DFT results

r2SCAN gives BaSrHfZrO6 (space group P2/m) (at 8 GPa) an electron effective mass of 0.51 electron masses.
PBE predicts that RbAgO (space group I4/mmm) has an electron effective mass of 0.54 electron masses.
PBE+D3 predicts that norsethite BaMgC2O6 (space group R-3m) (+2.25% biaxial strain parallel to (10-10), zero out-of-plane strain) has an electron effective mass of 0.99 electron masses.
PBEsol gives CsRbZrF6 (space group P3m1) an electron effective mass of 3.22 electron masses.
optB88-vdW gives Mg2ZnO3 (space group P-3m1) (under biaxial strain of +0.5% in the (11-20) plane) an electron effective mass of 0.30 electron masses.
GLLB-SC predicts that MgZn3O4 (space group Cc) has an electron effective mass of 0.30 electron masses.
PBE gives ZrTiI8 (space group C2) (remark: doubtful) an electron effective mass of 3.34 electron masses.
PBEsol gives MgZn4O5 (space group R3m) (+3% biaxial strain in the (0001) plane) an electron effective mass of 0.17 electron masses.
PBEsol predicts that ZrTeO4 (space group Cmmm) has an electron effective mass of 0.41 electron masses.
PBEsol gives hexagonal tungsten trioxide (space group P6/mmm) (uniaxial strain ε = +3% along [1-100]) an electron effective mass of 0.25 electron masses. In experiments on unstrained WO3 (P21/c), the electron mass is 0.9 m_e (298 K, approximate value).
PBEsol gives HfTiO4 (hafnium titanate) (space group R-3m) (at p = 20 GPa) an electron effective mass of 0.85 electron masses.
r2SCAN predicts that ScCu2GaO4 (space group C2/m) has an electron effective mass of 0.50 electron masses.